| Formula | Space group | System | Theory | Remark | Result |
|---|---|---|---|---|---|
| extra aluminum atom in a borosilicate glass with four B to 15 Si atoms | - | net charge +1, Fermi energy at midgap, cell average over ground-state sites | PBEsol on r2SCAN geometries | not checked against measurements; the glass is a bond-switching model | formation energy with μ_Al = E(bulk Al) 1.37 eV; E_sol (ref. free Al atom) -2.44 eV |
| Mo adatom (single) on Mo(110), top layer Mo_3Pb in composition | - | - | r2SCAN+rVV10 | not checked against measurements; the adatom is metastable, as it's lower once it enters or rearranges the surface; the added element's arrangement is assumed | minimum activation energy for surface diffusion by hopping 1.482 eV; surface exchange barrier 1.638 eV |
| a-InZnO (In:Zn = 1:5) | - | In atom (bonded to 5 O; 3.76 Å from the defect) at an O vacancy holding one H (charge -1; as H on metal; the missing O was bonded to 4 Zn; nearest metals Zn at 1.8 Å, Zn at 1.9 Å, Zn at 2.4 Å, Zn at 2.6 Å and Zn at 3.2 Å) | r2SCAN | such values missed their lab check, which had only other elements; a learned potential made the glass; it may ionize in a larger cell; metals trap two of the electrons, and in HSE06 such forms are almost never as stable as charge +1 | ¹¹⁵In NMR quadrupolar coupling parameter C_Q -109 MHz; quadrupolar asymmetry parameter ηQ 0.38 |
| Al at the Σ9 (111)/(-1-15)[1-10] asymmetric tilt grain boundary in fcc Cu | - | one solute atom per 1.00 nm² | RPBE | the same calculation in r2SCAN missed its lab check | E_seg at the most favorable segregation site, relative to a substitutional site in bulk Cu (negative if bound) -0.09 eV |
| La,Nb co-doped antipolar orthorhombic Pbca ZrO₂ with 12.5% La and 12.5% Nb on the cation sites | - | unstressed, disorder represented by a single Zr₂₄La₄Nb₄O₆₄ quasirandom cell | HSE06 on r2SCAN+rVV10 geometries | not checked against measurements | calculated VBM–CBM gap (counting any defect levels) 4.2 eV |
| gas-phase reaction Sr(iPrCp)2 → Sr(iPrCp) + iPrCp | - | - | PBE0-D3(BJ) | - | shortest Sr–C bond distance to the departing ligand in the reactant 2.768 angstrom; maximum Sr-C distance to the leaving ligand in the reactant 2.788 angstrom; total Mayer-Wiberg bond order to the leaving ligand 0.33; Bader fragment charge of the leaving ligand before dissociation -0.76 e; bond snapping energy (electronic, unrelaxed fragments) 391 kJ mol⁻¹ |
| amorphous indium gallium zinc oxide with an atomic ratio of In:Ga:Zn = 1:4:1 | - | O atom (bonded to 2 In and 1 Ga; 2.58 Å from the defect) at an O vacancy holding one H (charge +1; as H on metal; the missing O was bonded to 1 In and 2 Ga; nearest metals Ga at 1.7 Å, Ga at 1.9 Å, In at 2.2 Å, Ga at 3.4 Å and In at 3.4 Å) | LAK on r2SCAN geometries | such values missed their lab check; a learned potential made the glass | C_Q (e²qQ/h) of ¹⁷O 4.81 MHz |
| SiHI₂(a) → SiI₂(a) + H(a) on the Si-terminated (112) face of the tetragonal polymorph of WSi₂ | - | - | harmonic transition-state theory on rev-vdW-DF2 | this method missed its lab check on barriers; a pose with a barely broken bond is lower; no saddle, as the path falls straight to the products | log10 of the site-normalized backward rate constant in s⁻¹ at unit coverages, 300 °C 6.3 |
| single aluminum atom substituted into the rhodium lattice 3.7 Å beneath the (100) face | - | - | rev-vdW-DF2 | - | Al height above the topmost atoms of the clean surface -3.75 angstrom; displacement Δr of Al from its nominal lattice site 0.02 angstrom; Al–Rh nearest-neighbour distance 2.68 angstrom; Bader charge on Al 1.91 e; largest host-lattice atomic displacement u_max 0.02 angstrom |
| CN adsorbed on the (010) surface of NiSi with mixed Ni/Si termination (lattice parameters b < a < c) | - | - | rev-vdW-DF2 | - | Bader charge on the adsorbate (net) -0.95 e; adsorption-induced work function change at a coverage of one adsorbate per 1.16 nm² 0.09 eV; maximum harmonic vibrational wavenumber of the adsorbate 1795 cm^-1 |
| Au_6 cluster on a 1T-HfS₂ monolayer | - | lowest-energy geometry found, no chemical reaction with the support | PBEsol | the same calculation in r2SCAN+rVV10 missed its lab check; rests on an intact structure that is metastable against reacting with the surface | Eb/n relative to isolated adatoms (positive = attractive) 0.77 eV; detachment energy of one atom to an isolated adatom 0.98 eV |
| 4H-SiC | P6₃mc | H interstitial (Hᵢ), 4H polytype, charge +1, atom: C with 1 H at 1.11 Å and 4 Si at 1.94 to 2.01 Å, 1.1 Å from the defect | PBEsol ΔSCF on r2SCAN geometries | such values missed their lab check; it made C-H's shift too negative | C 1s XPS chemical shift vs. the equivalent site in the defect-free crystal 1.52 eV; C 1s core-level shift with respect to the site-averaged pristine bulk value 1.50 eV |
| bare Ru(0001) slab | - | reaction Ru(EtCp)2 → C14H17Ru* + H* (by C-H scission; Ru(EtCp)2 = bis(ethylcyclopentadienyl)ruthenium) at a full inhibitor layer of trichloro(propyl)silane (bound by Si(nPr)Cl3 → SiC3H7Cl* + 2 Cl*; 1.3 per nm²), less one molecule per cell,, cell footprint 1.57 nm², gas pressure set to 10 Pa | transition-state theory on optB88-vdW//r2SCAN+rVV10 | not checked against measurements; with estimated vibrations | Arrhenius activation energy at 250 °C, relative to the adsorbed state 0.48 eV; decadic logarithm of the rate coefficient in s⁻¹ for reaction out of the adsorbed state at 250 °C 8.5; log10(k_rev/s⁻¹) at 250 °C 6.8; log10 of the probability of reaction per gas-surface collision at 250 °C 0.0 |
| OH on unpassivated, bare W(110) | - | undissociated, 0.88 molecules/nm² | r2SCAN+rVV10 | - | d_min(O_ads-W_surf) 2.13 angstrom; largest change in O-H bond length on adsorption -0.009 angstrom |
| C dangling bond (backed by three Si, a C adatom over a second-layer C) near the interface of SiO2 on the polar faces of 4H-SiC | - | 0.5 Å into the amorphous SiO2 from interface 1, the Si face, (0001), of 4H-SiC against SiO2, total charge 0, reaction: C• + H2 → C-H + H | r2SCAN + harmonic transition-state theory | one path at one site in one model; the released atom ends up bonded, not free; only H's modes are counted; no tunnelling; the same calculation in HSE06 missed its lab check | deuterium kinetic isotope effect (kH/kD) on the forward rate constant at 125 °C 3.7; deuterium kinetic isotope effect (kH/kD) on the forward rate constant at 400 °C 2.6; reverse H/D kinetic isotope effect at 125 °C 6.4; reverse H/D kinetic isotope effect at 400 °C 3.0 |
| monoclinic HfO₂ | - | substitutional Al on the Hf site (AlHf), M_tot = 2 μ_B at q = +1, M_tot = 1 μ_B at q = 0 | HISS | the same atoms are lower as another defect; the host also self-traps holes; such values missed their lab check | vertical photoionisation energy for hole release from charge state +1 2.36 eV |